First-principles data

Within GGA-PBE, Al2 Cd1 Hf1 O6 [P-3m1, no. 164] is found to have an εs of 15.

Within GGA-PBEsol, Ge1 O8 Si2 Sn1 [Immm, no. 71] (+3% shear strain between [001] and [100]) is found to have an εs of 14.

Within GGA-PBEsol, cubic perovskite RbZnF3 [Pm-3m] is found to have an εs of 8.

Within GGA-PBEsol, Ba2 O6 Sn1 Zr1 [Fm-3m, no. 225] (+3.6% shear strain between [001] and [110]) is found to have an εs of 29.